We ran r²SCAN ΔSCF on a Ga atom (with a share of the trapped electrons; neighbours O at 1.93, 2.02 and 2.05 Å; nearest metal Zn at 2.47 Å; 1.67 Å from the defect) at an O vacancy holding one H (charge -1; as H on metal; the missing O was bonded to 2 Ga and 1 Zn; nearest metals Zn at 1.5 Å, Ga at 1.7 Å, Ga at 2.1 Å, In at 3.3 Å and In at 3.8 Å) in InGaZnO4 in a low-density amorphous state at 5.24 g/cm³ (remark: not checked against measurements; a learned potential made the glass; metals trap two of the electrons, and in HSE06 such forms are almost never as stable as charge +1; without the cell's charged background, about 0.2 eV higher per unit of positive charge) and found that its ΔBE(Ga 2p) relative to the Ga mean in the defect-free film is -0.48 eV.
We ran LAK ΔSCF on r²SCAN geometries on a Ga atom (with a share of the trapped electrons; neighbours O at 1.92, 1.97, 2.00 and 2.10 Å; nearest metal Ga at 2.43 Å; 5.37 Å from the defect) at interstitial H (charge -1; as a hydroxyl; nearest metals Ga at 2.4 Å, Ga at 2.4 Å, Ga at 2.5 Å, Ga at 2.8 Å and Ga at 3.2 Å) in amorphous Ga2O3 (remark: not checked against measurements; a learned potential made the glass; metals trap two of the electrons, and in HSE06 such forms are almost never as stable as charge +1; includes a lasting rearrangement of the glass; without the cell's charged background, about 0.2 eV higher per unit of positive charge) and found that its ΔBE(Ga 2p) relative to the Ga mean in the defect-free film is -0.80 eV.
When a Ga atom (with a share of the trapped electrons; neighbours O at 1.89, 1.91 and 1.95 Å; nearest metal In at 2.64 Å; 1.43 Å from the defect) at an O vacancy (charge 0; the missing O was bonded to 1 In and 2 Ga; nearest metals Ga at 1.4 Å, In at 1.7 Å, Ga at 2.9 Å, Zn at 3.3 Å and Ga at 3.4 Å) in In-Ga-Zn oxide (amorphous, 1:2:1 metal atomic ratio) is calculated with r²SCAN ΔSCF (remark: not checked against measurements; a learned potential made the glass), the ΔBE(Ga 2p) relative to the Ga mean in the defect-free film is -0.47 eV.
We ran HSE06 ΔSCF on r²SCAN geometries on a Ga atom (neighbours O at 1.84, 1.92, 1.95, 2.02 and 2.17 Å; nearest metal Zn at 3.08 Å; 2.49 Å from the defect) at interstitial H (charge +1; as a hydroxyl; nearest metals Ga at 2.5 Å, Zn at 2.6 Å, In at 2.8 Å, In at 2.8 Å and In at 3.0 Å) in In-Ga-Zn oxide (amorphous, 2:2:1 metal atomic ratio) (remark: not checked against measurements; a learned potential made the glass; without the cell's charged background, about 0.2 eV higher per unit of positive charge) and found that its ΔBE(Ga 2p) relative to the Ga mean in the defect-free film is 0.45 eV.
When a Ga atom (bonded to 4 O at 1.83 to 1.89 Å; 0.5 Å into the amorphous InGaZn4O7 from the interface) in a stack of amorphous InGaZn4O7 with an amorphous HfO2 overlayer is calculated with HSE06 ΔSCF (remark: atoms' shifts narrowly missed their lab check; one small model of the interface), the ΔBE(Ga 2p) vs. the amorphous InGaZn4O7 interior mean is -0.24 eV.
We ran PBEsol ΔSCF on HSE06 geometries on a Ga atom (bonded to 3 N at 1.94 to 2.09 Å and 1 Ga at 2.67 Å; 1.8 Å from the defect's centre; 0.7 Å into the GaN from the interface at the Ga face (0001) of GaN) at an N vacancy (charge -1; 1.4 Å into the GaN from the interface at the Ga face (0001) of GaN) in a stack of Si3N4 on the polar planes of GaN (remark: atoms' shifts narrowly missed their lab check; one small model of the interface) and found that its EB(Ga 2p) − ⟨EB⟩(Ga 2p inside defect-free GaN) is -0.75 eV, its Ga 2p core-level shift in the initial-state approximation, relative to the average for atoms inside the GaN in the absence of the defect is -0.33 eV and its final-state shift ΔE_fin(Ga 2p) relative to the defect-free GaN interior mean is -0.42 eV.
We ran r²SCAN ΔSCF on a Ga atom (neighbours O at 1.82, 1.91, 1.95, 1.95 and 2.25 Å; nearest metal Zn at 2.98 Å) in In-Ga-Zn oxide (amorphous, 2:1:2 metal atomic ratio) (defect-free, melt-quenched sample 2) (remark: not checked against measurements; a learned potential made the glass) and found that its ΔBE(Ga 2p) relative to the Ga mean in the defect-free film is 0.09 eV.
We ran r²SCAN ΔSCF on a Ga atom (with a share of the trapped electrons; neighbours O at 1.87, 1.87, 2.16 and 2.34 Å; nearest metal Ga at 2.68 Å; 1.59 Å from the defect) at an O vacancy (charge 0; the missing O was bonded to 2 Ga and 1 Zn; nearest metals Ga at 1.6 Å, Ga at 1.6 Å, Zn at 2.4 Å, Zn at 3.2 Å and Zn at 3.6 Å) in amorphous In-Ga-Zn oxide (In:Ga:Zn = 1:1:2) (remark: not checked against measurements; a learned potential made the glass) and found that its ΔBE(Ga 2p) relative to the Ga mean in the defect-free film is -0.15 eV.
When an interstitial hydrogen atom neighboring a gallium vacancy in CuAu-I ordered In0.5Ga0.5As (In and Ga in alternate (001) planes (the real alloy is mostly random), charge -2, atom: Ga with 4 As at 2.42 to 2.52 Å, 4.1 Å from the defect) is calculated with HSE06 ΔSCF on r²SCAN geometries (remark: such values missed their lab check, which had only other elements; one k-point can split like atoms by about 0.3 eV), the Ga 2p core-level shift (CLS) referenced to the ideal bulk crystal is -0.61 eV.
When a random atom in In-Ga-Zn oxide (amorphous, 4:1:1 metal atomic ratio) (no defects introduced) is calculated with r²SCAN ΔSCF (remark: not checked against measurements; a learned potential made the glass), the average Ga 2p chemical shift from the mean gallium binding energy in the defect-free film (8 sites) is -0.02 eV, the ΔBE(Ga 2p) relative to the Ga mean in the defect-free film (min of 8 sites) is -0.19 eV, the maximum ΔEB(Ga 2p) over 8 sites, referenced to the mean for Ga in the defect-free film is 0.34 eV, the 1-standard-deviation spread of the Ga 2p XPS chemical shift over 8 sites is 0.18 eV, the average Ga 2p chemical shift for gallium bonded to 4 O (4 sites, relative to the mean gallium binding energy in the defect-free film) is 0.05 eV and the average Ga 2p chemical shift for gallium bonded to 5 O (3 sites, relative to the mean gallium binding energy in the defect-free film) is -0.10 eV.
We ran HSE06 ΔSCF on r²SCAN geometries on a Ga atom (with a share of the trapped electrons; neighbours O at 1.83, 1.90 and 1.95 Å; nearest metal Ga at 2.38 Å; 2.29 Å from the defect) at an O vacancy holding one H (charge -1; as H on metal; the missing O was bonded to 3 Ga; nearest metals Ga at 1.8 Å, Ga at 1.9 Å, Ga at 2.3 Å, Zn at 3.1 Å and Zn at 3.2 Å) in amorphous Ga-Zn oxide (Ga:Zn = 1:1) (remark: not checked against measurements; a learned potential made the glass; metals trap two of the electrons, and in HSE06 such forms are almost never as stable as charge +1; without the cell's charged background, about 0.2 eV higher per unit of positive charge) and found that its ΔBE(Ga 2p) relative to the Ga mean in the defect-free film is -0.46 eV.
When a Ga atom (bonded to 2 N at 2.00 to 2.01 Å and 1 Al at 2.77 Å; 2.3 Å from the defect's centre; 0.5 Å into the Al0.25Ga0.75N from the interface at the Ga face (0001) of Al0.25Ga0.75N) at an N vacancy (charge +1; 1.5 Å into the Al0.25Ga0.75N from the interface at the Ga face (0001) of Al0.25Ga0.75N) in a stack of Al2O3 film on the Al0.25Ga0.75N(0001) substrate is calculated with HSE06 ΔSCF (remark: atoms' shifts narrowly missed their lab check; one small model of the interface; the glass has partly ordered; includes a wider rearrangement of the stack; atoms move off their sites), the EB(Ga 2p) − ⟨EB⟩(Ga 2p inside defect-free Al0.25Ga0.75N) is 0.18 eV.